Calculated properties

When a surface Si atom (bonded to 3 Si, and to O of the adsorbate; level with the adsorbate-free surface's top heavy atom) beside reacted HCOOH (turned into CH3O2 (with H from the slab, on Si)) on Si(100)-(2×1):H with H–Si–Si–H dimers (surface concentration Γ = 0.85 nm⁻²) is calculated with r2SCAN+rVV10 (remark: other products may be lower), the Si-Si bond length (min) is 2.35 Å, the largest bond length d(Si–Si) is 2.43 Å and the substrate–adsorbate bond distance d(Si–O) is 1.67 Å. When a surface Si atom (bonded to 2 Si and 4 Ti, and to W of the adsorbate; 0.2 Å below the adsorbate-free surface's top heavy atom; one of 2 alike) beside intact adsorbed WF6 on bare (001) surface of C54-TiSi2 (surface concentration Γ = 0.64 nm⁻²) is calculated with r2SCAN+rVV10 (remark: the thin slab distorts; the surface is metastable, as it has a lower form; at best metastable, as a reacted form is lower), the Si-Si bond length (min) is 2.41 Å, the largest bond length d(Si–Si) is 2.57 Å, the shortest Si–Ti bond is 2.51 Å, the maximum Si–Ti bond length is 2.81 Å and the substrate–adsorbate bond distance d(Si–W) is 2.55 Å.